DFT results

Tetrakis(dimethylamido)hafnium adsorbed on a full inhibitor layer of butanethiol (bound by BuSH → C4H9S* + ½ H2; 5.7 per nm²), less one molecule per cell, on bare ruthenium(0001) (1.57 nm² of surface per supercell) was studied in transition-state theory on optB88-vdW//r²SCAN+rVV10 (remark: not checked against measurements; with estimated vibrations), where its log10 of the rate constant of molecular desorption in s⁻¹ (150 °C) equals 9.3, its log10 of the rate constant of molecular desorption in s⁻¹ (250 °C) equals 11.2 and its log10 of the rate constant of molecular desorption in s⁻¹ (350 °C) equals 12.5.

N on O's site in amorphous InGaZnO4 (cooled at 3 K/ps) (at an O site originally bonded to Ga at 1.84 Å, Ga at 1.86 Å, In at 2.20 Å, Fermi level at the conduction band minimum, against ½N2 and ½O2) was studied in DD-PBE0 (remark: a learned potential made the glass; not checked against measurements, and a related check on crystals missed; one site in one model), where its formation energy (charge -1) equals 3.04 eV.

the gas-phase dissociative electron attachment e⁻ + In(NHMe) → In⁻ + NHMe was studied in ωB97M-V//ωB97X-D3(BJ) (remark: not checked against measurements; an atom's spin-orbit lowering may be too small), where its thermochemical threshold energy at 0 K equals 2.43 eV.

A pair made of Mg at the Si position and C at the Si position in β-Si<sub>3</sub>N<sub>4</sub> (P6<sub>3</sub>/m, no. 176) (charge -2, C1 symmetry, atom: the defect's C, with 3 N as neighbours) was studied in r2SCAN (remark: further local modes may be missing), where its single-atom (Einstein) wavenumber (stiffest axis, with all other atoms held) equals 1184 cm-1, its single-atom (Einstein) wavenumber (middle axis, with all other atoms held) equals 1008 cm-1 and its single-atom (Einstein) wavenumber (softest axis, with all other atoms held) equals 582 cm-1.

Within RPA+rSE@PBEsol//r²SCAN+rVV10, HNMe2 adsorbed on Si(100)-(2×1), with one H on each dimer atom (molecular adsorbate, areal density 0.85 nm⁻²) (remark: not checked against measurements) is found to have an adsorption energy (negative if bound) of -0.33 eV.

H solute at the Σ5(310)[001] STGB in bcc Mo (one segregated atom for every 0.78 nm² of boundary) was studied in RPBE (remark: the same calculation in r2SCAN missed its lab check), where its segregation energy from an interstitial site in bulk Mo (negative if bound) (most stable site) equals -0.74 eV.

The band of the C-H stretch of CH3 bonded to N (the highest in wavenumber of 3 such; one mode per cell) at the reacting site after the step SiMe3(NMe2) → SiMe3* + NMe2* on (-111)-oriented monoclinic HfO<sub>2</sub> with a bare surface (computational cell 1.3 nm² in area) was studied in r²SCAN+rVV10 (remark: not checked against measurements; the product may have lower forms), where its infrared intensity (per cell, field normal to the surface) equals 0.0 km/mol.

adsorbed layer of P atoms on Si-terminated Mo<sub>5</sub>Si<sub>3</sub>(110) (slab area 1.01 × 10⁻¹⁴ cm² per cell) was studied in rev-vdW-DF2 (remark: lies above a mixture of thinner and denser layers in rev-vdW-DF2), where its work function (9.9 per nm²) equals 4.89 eV and its mean Bader charge per adsorbate (9.9 per nm²) equals -0.47 e.

Within r²SCAN+rVV10, a full inhibitor layer of 1,2,4-triazole (bound by triazole + OH* → C2H2N3* + H2O) on amorphous SiO<sub>2</sub> with 4.1 OH/nm² (lateral cell area 1.45 nm², 3.4 molecules per square nanometre) (remark: one patch of a glass that a learned potential made; the full layer is unfavourable at 200 °C and 100 Pa; the slab has a lower form; this layer may not form) is found to have a diameter of the widest opening once the most weakly held molecule is removed of 3.4 Å, a fraction of the surface covered by the molecules' van der Waals spheres of 0.66, a diameter of the widest opening of 3.5 Å and a mean height of the molecules' top atoms above the surface of 2.0 Å.

Within PBEsol ΔSCF on r²SCAN+rVV10 geometries, a surface Ni atom (bonded to H and 4 Si; 0.2 Å above the adsorbate-free surface's top heavy atom) beside intact adsorbed SiHMe3 on clean NiSi(010) slab (Miller indices referred to the Pnma cell with b shortest) (areal coverage of 0.89 per square nanometer) (remark: its lab check passed, but had no case like this; the thin slab distorts; the surface is metastable, as it has a lower form) is found to have a core-level Ni 2p3/2 binding-energy shift (relative to the substrate's own line) of -0.62 eV.

gaseous SiS (name: silicon monosulfide) was studied in ωB97X-D3(BJ), where its Hirshfeld charge on the Si atom equals 0.25 e and its Hirshfeld charge on the S atom equals -0.25 e.

Within PBE0-D3(BJ)/SMD//B3LYP-D4, the aqueous-phase water attack that breaks the Si-O bond of the Si oxynitride model cluster Si(NH<sub>2</sub>)<sub>2</sub>(OH)-OSiH<sub>3</sub> (associative pathway in pure water, 3 extra explicit H2O) (remark: this method missed its lab check) is found to have a Gibbs energy of the third intermediate relative to the separated reactants (adduct, 25 °C) of -21.4 kJ/mol, a Gibbs energy of the fourth transition state relative to the separated reactants (Si-O breaks, 25 °C) of 31.9 kJ/mol and a Gibbs energy of the product complex relative to the separated reactants (25 °C) of -25.7 kJ/mol.

Within rev-vdW-DF2//r²SCAN+rVV10, an inhibitor layer of (dimethylamino)trimethylsilane (bound by SiMe3(NMe2) + H* → SiC3H9* + C2H7N) on amorphous MoO<sub>3</sub>, OH coverage 4.1 nm⁻² (native MoOx model) (1.46 nm² of surface per supercell) (remark: r2SCAN+rVV10 missed its lab check on layers' densities and losses; one patch of a glass that a learned potential made) is found to have a saturation coverage (until sites run out or further molecules gain over 0.6 eV less than the first) of 2.7 molecules per nm².

near-interfacial V_O defect containing 2 added H atoms, a-SiO<sub>2</sub> on a-InGaZnO<sub>4</sub> (6.4 Å into the a-InGaZnO<sub>4</sub> from interface 1) was studied in HSE06 (remark: one site in one model; the passivant doesn't stay bonded at the defect; its depth differs with its charge), where its net spin moment (charge state +4) equals 0.00 μB.

Within r²SCAN+rVV10, a Cl atom (in Cl3Hf; bonded to Hf, and to Al of the surface) of reacted HfCl4 (split into Cl3Hf (on Al and O) and Cl (on Al)) on bare non-crystalline Al<sub>2</sub>O<sub>3</sub> (areal coverage of 0.90 per square nanometer) (remark: one small patch, and a learned potential made the glass; other products may be lower) is found to have a bond length Cl-Hf of 2.51 Å, a bond length Cl-Al (to the surface) of 2.30 Å and a height above the adsorbate-free surface's top heavy atom of 1.9 Å.

Within r²SCAN with HSE06 band edges, Sn at the C position in monoclinic B<sub>4</sub>C (Cm, no. 8) (substitutional 2a site bonded to 6 B, mean bond length at the site 1.74 Å, chemical-potential limit that minimises the formation energy, μ_Sn − μ_Sn(elemental) = 0 eV, μ_C − μ_C(elemental) = -0.55 eV) (remark: not converged with the cell's size; not checked against measurements) is found to have a formation energy with Fermi level at valence band top (charge 0) of 5.68 eV, a formation energy with Fermi level at valence band top (charge -1) of 9.54 eV, a formation energy with Fermi level at valence band top (charge -2) of 12.87 eV and a formation energy with Fermi level in mid gap of 5.68 eV.

Within LAK on r²SCAN geometries, B-doped Ge (Fd-3m, 3.12 at.% substitutional B, 1.4×10²¹ cm⁻³) (periodically repeated neutral dopants, lattice constants fixed at the undoped r2SCAN values, no SOC, L-point conduction band edge) (remark: the same calculation in HSE06 missed its lab check) is found to have a rise of the absorption edge (undoped host with as many holes in rigid bands) of 0.877 eV, an optical effective mass (undoped host with as many holes in rigid bands) of 0.327 m_e and a unscreened plasma energy (undoped host with as many holes in rigid bands) of 2.40 eV.

Within ωB97X-D3(BJ), the reactant complex of the gas-phase oxidative addition MoCp(CO)(NO) + SiH2Cl2 → MoH(SiHCl2)Cp(CO)(NO) (singlet) is found to have a Si-H distance (bond that the reaction breaks) of 1.48 Å, a Si-H Mayer bond order (bond that the reaction breaks) of 0.95, a Mo-Si distance (bond that the reaction forms) of 2.58 Å, a Mo-Si Mayer bond order (bond that the reaction forms) of 0.72, a Mo-H distance (bond that the reaction forms) of 3.45 Å and a Mo-H Mayer bond order (bond that the reaction forms) of 0.00.

a single gas-phase pair of neutral Cr and Zr atoms (lowest electronic state found, positive when Zr carries the partial positive charge) was studied in scalar-relativistic r²SCAN, where its dipole moment (1.2 Å apart) equals 0.23 D, its dipole moment (1.3 Å apart) equals 0.26 D, its dipole moment (1.4 Å apart) equals 0.38 D, its dipole moment (1.5 Å apart) equals 1.25 D, its dipole moment (1.6 Å apart) equals 1.34 D and its dipole moment (1.8 Å apart) equals 0.30 D.

Sr at the Ge position in zinc-blende GeSi (F-43m, no. 216) (dopant-favourable growth limit, (Δμ_Sr, Δμ_Ge) = (-1.68, 0) eV with respect to the elements) was studied in r²SCAN with HSE06 band edges (remark: not converged with the cell's size; not checked against measurements), where its formation energy with Fermi level at valence band top (charge 0) equals 4.96 eV, its formation energy with Fermi level at valence band top (charge -1) equals 5.42 eV, its formation energy with Fermi level at valence band top (charge -2) equals 6.32 eV and its formation energy with Fermi level in mid gap equals 4.87 eV.

the elementary step Al(CH<sub>3</sub>)<sub>3</sub>Cl* + Ti(CH<sub>3</sub>)Cl<sub>2</sub>* → Ti(CH<sub>3</sub>)<sub>2</sub>Cl<sub>2</sub>* + Al(CH<sub>3</sub>)<sub>2</sub>Cl* on the Al-terminated (110) surface of γ-TiAl was studied in RPBE//rev-vdW-DF2 (remark: may include the slab's own magnetism; the saddle is only one stage's, and another may be higher; DFT didn't follow the whole path), where its activation barrier from the separately adsorbed reactants equals 0.46 eV.

An ordered monolayer of the amine C6H7N (R-NH2 → RNH2*, R = phenyl) on bare Cu(111) (5.21 molecules per nm², 2 per cell) was studied in BEEF-vdW on rev-vdW-DF2 geometries (remark: this kind of calculation missed its lab check; such changes were mostly too negative; not every molecule is bonded to the surface), where its change in work function on coating equals -0.99 eV.

Within a collision-limit estimate on ωB97M-V//PBE0-D3(BJ), the gas-phase reaction BMe2(NH2) → BMe(NH2) + Me (remark: not checked against measurements) is found to have a log10 of an upper bound on the high-pressure rate constant in s⁻¹ (200 °C) of -29.9, a log10 of an upper bound on the high-pressure rate constant in s⁻¹ (300 °C) of -21.4 and a log10 of an upper bound on the high-pressure rate constant in s⁻¹ (400 °C) of -15.4.

Within r²SCAN+rVV10, PH<sub>3</sub> adsorbed on the clean Ti(0001) surface (coverage 0.84 per nm², reacted: split into P (on Ti) and 3 × H (on Ti), 3 P-H bonds opened) (remark: the slab's magnetism is unchecked; the slab's magnetism is probably much exaggerated) is found to have a shortest bond from adsorbate P to surface Ti of 2.37 Å and a shortest bond from adsorbate H to surface Ti of 1.96 Å.